| crystal | space group | theory | colour CIELAB (L*) | colour CIELAB (a*) | colour CIELAB (b*) | colour CIELAB (C*) |
|---|---|---|---|---|---|---|
| Sr2Ir3PtSb4 | P-4m2 | r2SCAN | 72 | 3 | 5 | 6 |
| Hf5Rh4Zn | P4/mmm | r2SCAN | 76 | 0.00 | 14 | 14 |
| VIr2Zn | P4/mmm | r2SCAN | 81 | 3 | 3 | 4 |
| MgAg2Ga5 | Pbam | r2SCAN | 92 | 0.00 | 0.00 | 0.00 |